Calculated properties

crystal; symmetry; system; method; remark; result
Rb₃Bi; -; thin film exposing the (0001) face, about 12 Å thick, with K for the outermost Rb; HSE03; -; ionization potential 2.59 eV
ordered Cd₀.₂₅Hg₀.₂₅Zn₀.₅Se₀.₇₅S₀.₂₅; Pm; -; Stillinger-Weber (force field); -; "modulus of rigidity (Hill average) 28.16 GPa; E_Hill 73.92 GPa; frequency of the highest optical mode at Γ in the computed cell 411.0 cm^-1; E_mix (ref. CdHgZn₂S₄ and CdHgZn₂Se₄, both Pm) 9.112 meV atom⁻¹"
GaAl6PAs6; Imm2; neutral Al vacancy (site 3 of 6), 28-atom cell, from the pure elements; PBEsol+D3; doubtful: it includes the strain energy of another functional's geometry; defect formation energy 4.06 eV
Si3GeO8; C2; -; PBEsol; -; "frequency of the highest optical mode at Γ in the computed cell 1163 cm^-1; E_mix (ref. SiO₂ and GeO₂, both P41212) 6.803 meV atom⁻¹"